First-principles data

MnFe₂Si (space group Fm3̄m), Pd atom occupying a Si lattice site (PdSi), 1 in 8 | r2SCAN+rVV10 | density of states within about 0.4 eV of the Fermi level: 0.939 states/eV per atom | spin polarisation near the Fermi level: -28.10 % | net spin moment of the cell: 51.64 μB | largest spin moment on one atom: 2.634 μB
IrPdPtAgO6 (space group R3) | optB86b-vdW | density of states within about 0.4 eV of the Fermi level: 0.642 states/eV per atom | energy of mixing from IrPt2AgO6 and IrPd2AgO6 in the R3 structure: 9.322 meV/atom